Formula; System; Theory; Remark; Result
freestanding HfO2 membrane with (011) faces and 8 cation layers, derived from the polar oIII polymorph (Pca2_1); polar along c, added OH⁻/H⁺ ion pairs at 2 per 37 Å² cell, anion on the positive face and cation on the negative; r2SCAN+rVV10; "not checked against measurements; it may have no barrier to the lower form; only metastable"; "avg. cation Bader charge, cation layer no. 1 from positive polar face 2.61 e; avg. cation Bader charge, cation layer no. 2 from positive polar face 2.65 e; avg. cation Bader charge, cation layer no. 3 from positive polar face 2.65 e; avg. cation Bader charge, cation layer no. 4 from positive polar face 2.66 e; avg. cation Bader charge, cation layer no. 5 from positive polar face 2.66 e; avg. cation Bader charge, cation layer no. 6 from positive polar face 2.66 e"
slab model of the monoclinic ZrO2 (111) surface (P21/c, free-standing, 5 cation layers); each face losing 2 O per 49 Å² and gaining 2 F for every O lost; r2SCAN+rVV10; not checked against measurements; "mean cation q_Bader (cation layer 1 from the surface, two-face average) 2.70 e; mean cation q_Bader (cation layer 2 from the surface, two-face average) 2.67 e; mean cation q_Bader (cation layer 3 from the surface, two-face average) 2.67 e"